Simulation summary

Crystal	Theory	Remark	n(1550 nm)
a-Ge₀.₁₇Si₀.₁₄Sb₀.₀₅Te₀.₆₄	r2SCAN with HSE06's shift	a learned potential made the glass	3.766
a-Si₀.₀₈Te₀.₁₄Se₀.₇₈	r2SCAN with HSE06's shift	a learned potential made the glass	2.816
a-Ge₀.₃₇Sb₀.₂₉Se₀.₂₆S₀.₀₈	r2SCAN with HSE06's shift	a learned potential made the glass	4.274
a-As₀.₃Te₀.₁₁Se₀.₅₉	r2SCAN with HSE06's shift	a learned potential made the glass	3.034